DFT results

HSE run on (110) tetragonal BeAl2SiN4 surface (I-42m, #121), terminated by BeSiN2 over Al2N2, from the bulk band edges finished: ionization energy = 7.82 eV
r²SCAN+rVV10 with HSE06 band edges run on MgCdSe2 (R3m), N on Se's site, site 3a at 0 0 0.37 (remark: further charges may be stable) finished: transition level above valence band (0/-1) = 0.39 eV, transition level below conduction band (0/-1) = 1.93 eV
r²SCAN run on FeB-type TiSi, aluminum dissolved at low concentration (remark: it replaces Si; with a chemical potential of -0.59 eV for the replaced atom) finished: heat of solution from its element = 0.30 eV
HSE run on rutile TiO2 (P42/mnm, #136), F_O-Va_O complex (remark: sensitive to the host's soft mode) finished: metastable transition level above valence band (+2/+1) = 3.07 eV, metastable transition level below conduction band (+2/+1) = 0.32 eV
r²SCAN with HSE06 band edges run on Ba2(BO3)Br (P-3m1), Si on B's site finished: transition level above valence band (+1/0) = 2.94 eV, transition level below conduction band (+1/0) = 1.95 eV, transition level above valence band (0/-1) = 3.68 eV, transition level below conduction band (0/-1) = 1.21 eV
HSE run on AlN, C_N-Hf_Al complex finished: binding energy (positive if they attract) (Fermi level at mid-gap) = 0.96 eV, binding energy (positive if they attract) (Fermi level at the conduction band's bottom) = 0.16 eV, binding energy (positive if they attract) (between neutral defects) = 4.21 eV
r²SCAN run on monoclinic NiPt3Si4 (P21/m, #11), Va_Pt (q = 0), 2e (1.0, 0.25, 0.84), Pt-rich environment finished: unrelaxed formation energy = 2.58 eV, change of net moment = 0.0 μB
HSE run on diamond (C), As_C-O_C complex finished: binding energy (positive if they attract) (Fermi level at the valence band's top) = -0.45 eV
HSE run on (010) monoclinic BaSrTiSe4 surface (P21/m, #11), terminated by Se over BaSrTiSe2, from the bulk band edges finished: electron affinity = 3.66 eV
HSE run on GaN, Sc_Ga-Sc_Ga complex finished: binding energy (positive if they attract) (Sc_Ga(0) + Sc_Ga(0) → Sc_Ga–Sc_Ga(0)) = 0.01 eV
r²SCAN+rVV10 run on Sc2Te0.75S2.25 (Fddd), random alloy finished: volume = 23.1 Å³/atom
HSE run on monoclinic ordered Hf0.5Zr0.5O2 (Pc, #7), La_Zr-Sc_Hf complex, ordered alloy phase finished: binding energy (positive if they attract) (La_Zr(0) + Sc_Hf(0) → La_Zr–Sc_Hf(0)) = 1.00 eV, binding energy (positive if they attract) (La_Zr(-1) + Sc_Hf(-1) → La_Zr–Sc_Hf(-2)) = -0.10 eV
r²SCAN+rVV10 with HSE06 band edges run on MgCd2ZnSe4 (I-4), Ni on Mg's site finished: unpaired electrons (charge +1) = 3, unpaired electrons (charge 0) = 2, unpaired electrons (charge -1) = 1
r²SCAN with HSE06 band edges run on cubic Ca2NF (Fd-3m, #227), O_N, in the growth limit that most favours this defect (remark: further charges may be stable) finished: formation energy with Fermi level in mid gap = -0.40 eV
r²SCAN run on Sr8Rh5 (Pm-3m), (111) surface, ending in Rh over 4 Sr finished: work function = 2.53 eV
r²SCAN run on (001) orthorhombic ZrBi surface (Cmcm, #63), terminated by Bi over Zr finished: tensile surface stress averaged over directions = 2.4 N/m